{"formula": "bixbyite indium oxide", "case": "Fe dopant on an In site (FeIn), S₆-symmetric In site, charge +1, 4 unpaired electrons", "xc": "r2SCAN", "smallest eigenvalue of the on-site force-constant matrix of Fe [eV/Å²]": 9.3, "intermediate principal value of the onsite force-constant tensor Φii of the iron atom [eV/Å²]": 18.9, "on-site IFC of Fe (stiffest axis) [eV/Å²]": 21.6}